Calculated properties

r²SCAN+rVV10 predicts that ZnMe2 adsorbed on bare monoclinic HfO2(-111) (molecular adsorption, coverage 0.76 nm⁻²) has a shortest C(adsorbate)-Hf(surface) bond length of 2.63 Å, a shortest Zn(adsorbate)-O(surface) bond length of 2.10 Å and a largest change in d(Zn–C) from the free to the adsorbed molecule of 0.128 Å.